compound  symmetry  system  functional  remark  result
4H-SiC  -  defect pair of a Si vacancy and a N substitutional on Si, ground-state configuration along the migration path  GGA-PBEsol  the supercell may bias an open shell's anisotropy; not checked against measurements  minimum principal component of the elastic dipole tensor, charge state -2, Fermi level at the valence band maximum (positive for expansion) -21.7 eV; second-largest principal value of the elastic dipole tensor Pij at q = -2 with the Fermi level at the valence band edge (positive sign for expansion) -9.6 eV; P1 in the -2 charge state for EF = Ev (elastic dipole principal values ordered P1 ≥ P2 ≥ P3, positive for dilatation of the crystal) -7.5 eV
wurtzite AlN  P63mc  C on N's site next to a vacancy of N, in its lowest form at each charge  r²SCAN  not checked against measurements  minimum principal component of the elastic dipole tensor for q = 0 (positive = expansive) 1.4 eV; intermediate eigenvalue of the elastic dipole tensor in charge state 0 (positive for lattice expansion) 4.3 eV; elastic dipole tensor, max. principal value (q = 0, > 0 for expansion) 5.9 eV
HfO2  No. 29  Ta substitutional on Hf, minimum-energy configuration at every charge state  r²SCAN  the supercell may bias an open shell's anisotropy; not checked against measurements  minimum principal component of the elastic dipole tensor for q = 0 (positive = expansive) -3.5 eV; intermediate eigenvalue of the elastic dipole tensor in charge state 0 (positive for lattice expansion) -2.0 eV; elastic dipole tensor, max. principal value (q = 0, > 0 for expansion) -1.6 eV
diamond cubic Si  -  substitutional Cr atom, minimum-energy configuration at every charge state  HSE  -  minimum principal component of the elastic dipole tensor, charge state -1, Fermi level at the valence band maximum (positive for expansion) -0.8 eV; second-largest principal value of the elastic dipole tensor Pij at q = -1 with the Fermi level at the valence band edge (positive sign for expansion) 0.2 eV; P1 in the -1 charge state for EF = Ev (elastic dipole principal values ordered P1 ≥ P2 ≥ P3, positive for dilatation of the crystal) 8.8 eV